Ti8CN2 (C2/m), dilute Se solute | DFT (r2SCAN) | heat of solution of Se -0.98 eV | heat of solution of Se at saturation 1.85 eV | change of volume by one atom of Se 17.6 Å³